According to r2SCAN meta-GGA, LuTaO4 in I41/a has a net spin moment of 0.00 Bohr magnetons per atom.